First-principles data

CrNbCN in R3m, (11-20) surface, 7.6 Å film / r2SCAN (remark: doubtful) / surface energy: 2.87 J/m2
La3Ni4Ga2 in C2/m, (0 1 0)-oriented surface, 8.4 Å thin film / r2SCAN / surface energy: 1.22 J/m2
PdCrO4 in I41md, (1 0 0)-oriented surface, 9.5 Å thin film / HISS (remark: doubtful: it includes the strain energy of another functional's geometry) / surface energy: 1.14 J/m2
Rh3NiB2 in C2/m, (1 0 0)-oriented surface, 16.4 Å thin film / r2SCAN / surface energy: 2.42 J/m2
ZrNbGa in I4/mmm, (1 0 0)-oriented surface, 3.8 Å thin film / r2SCAN+SOC (remark: doubtful: it includes the strain energy of another functional's geometry) / surface energy: 2.16 J/m2
Sc3O in P6322, (11-20)-oriented surface, 11.1 Å thin film / HSE06 (remark: doubtful: it includes the strain energy of another functional's geometry) / surface energy: 1.47 J/m2
ScNbO4 in C2/c, (0 1 0)-oriented surface, 5.2 Å thin film / WC (remark: doubtful: it includes the strain energy of another functional's geometry) / surface energy: 1.14 J/m2
FeAuSb4 in P21/c, (0 1 0)-oriented surface, 12.8 Å thin film / HSE12 (remark: doubtful: it includes the strain energy of another functional's geometry) / surface energy: 0.13 J/m2
SrCaSb in I4/mmm, (1 0 0)-oriented surface, 12.1 Å thin film / MACE-MPA-0 (machine-learned potential) / surface energy: 0.55 J/m2
LiAlSe2 in I-42d, (1 1 0)-oriented surface, 6.2 Å thin film / HSE06 / surface energy: 0.52 J/m2
Mg4Pt3 in R-3m, (0001)-oriented surface, 21.2 Å thin film / PET-OMAD-S (machine-learned potential) / surface energy: 0.93 J/m2
Sc5S2 in C2/c, (0 0 1)-oriented surface, 9.3 Å thin film / MACE-MPA-0 (machine-learned potential) / surface energy: 1.13 J/m2
Fr5Br4I in Immm, (100) surface, 7.9 Å film / r2SCAN+D3(BJ) / surface energy: 0.22 J/m2
MgLaIrSi2 in I-4m2, (1 0 0)-oriented surface, 8.2 Å thin film / r2SCAN / surface energy: 1.43 J/m2
MgCdTe2 in Pmc21, (110) surface, 4.0 Å film / PBEsol / surface energy: 0.26 J/m2
Ni2AuIn4 in R-3m, (10-11)-oriented surface, 10.7 Å thin film / HSE12s (remark: doubtful: it includes the strain energy of another functional's geometry) / surface energy: 0.82 J/m2
Ni2CuSn4 in R-3m, (10-11) surface, 10.7 Å film / LDA (remark: doubtful: it includes the strain energy of another functional's geometry) / surface energy: 1.02 J/m2
Y3CTe in Cmcm, (1 0 0)-oriented surface, 7.6 Å thin film / HISS (remark: doubtful: it includes the strain energy of another functional's geometry) / surface energy: 1.21 J/m2
HfTi2N2 in Immm, (1 0 0)-oriented surface, 9.3 Å thin film / PBEsol / surface energy: 3.10 J/m2
YCu4Zn2 in I4/mmm, (1 0 0)-oriented surface, 9.5 Å thin film / HISS (remark: doubtful: it includes the strain energy of another functional's geometry) / surface energy: 1.39 J/m2
Ru2O5 in C2/m, (0 0 1)-oriented surface, 9.7 Å thin film / r2SCAN / surface energy: 0.76 J/m2
ordered In0.5Al0.5As0.5Sb0.5 in Pmn21, (1 1 0)-oriented surface, 3.7 Å thin film / LDA (remark: doubtful: it includes the strain energy of another functional's geometry) / surface energy: 0.55 J/m2
Ti3AuAl2 in Cmmm, (0 1 0)-oriented surface, 17.6 Å thin film / r2SCAN / surface energy: 1.93 J/m2
Ru2CuAl3 in P4/nmm, (1 0 0)-oriented surface, 4.2 Å thin film / SevenNet-l3i5 (machine-learned potential) / surface energy: 1.72 J/m2
Zr4NbN4 in I4/m, (1 0 0)-oriented surface, 7.1 Å thin film / PBEsol / surface energy: 2.28 J/m2
TiCuSb in I4/mmm, (001) surface, 20.1 Å film / PBEsol / surface energy: 0.94 J/m2
CuTiGe in Pnma, (010) surface, 9.5 Å film / PET-MAD-S 1.6 (machine-learned potential) / surface energy: 1.98 J/m2
Mg2YAu in Cmcm, (1 1 0)-oriented surface, 12.1 Å thin film / PBEsol / surface energy: 1.17 J/m2
ordered InGaS1.5Se1.5 in C2, (1 0 0)-oriented surface, 19.0 Å thin film / mBEEF (remark: doubtful: it includes the strain energy of another functional's geometry) / surface energy: 0.23 J/m2
ScPd5Zn4 in P4/mmm, (110) surface, 9.0 Å film / HSE06 (remark: doubtful: it includes the strain energy of another functional's geometry) / surface energy: 1.10 J/m2
Sr3Bi2O in Cmcm, (110) surface, 11.3 Å film / HSE06 (remark: doubtful: it includes the strain energy of another functional's geometry) / surface energy: 0.55 J/m2
ThCd2 in P6/mmm, (10-11)-oriented surface, 15.9 Å thin film / rev-vdW-DF2 (remark: doubtful: it includes the strain energy of another functional's geometry) / surface energy: 1.07 J/m2